First-principles data

Q: What does PET-OMAD-S (machine-learned potential) give for HfTaTi2Si4 (space group Pmmm, #47)?
A: The frequency of the lowest Γ-point optical mode (negative values denote imaginary frequencies) is -46.78 cm-1.

Q: What does DFT-PBEsol give for LaCuOS (space group P4/nmm, #129) (+3% uniaxial strain along [110])?
A: The frequency of the lowest Γ-point optical mode (negative values denote imaginary frequencies) is 61.98 cm-1, the orientationally averaged electronic relative permittivity ε_r,∞ is 7.612 and the isotropically averaged refractive index n(λ → ∞) is 2.759.

Task: estimate the DFT-PBE result for IrSi (space group P213, #198).
Answer: frequency of the lowest Γ-point optical mode (negative values denote imaginary frequencies) 111.9 cm-1

Q: What does PET-MAD-S 1.6 (machine-learned potential) give for hexagonal CrSi2 (+2.4% uniaxial strain along [0001])?
A: The frequency of the lowest Γ-point optical mode (negative values denote imaginary frequencies) is 211.1 cm-1.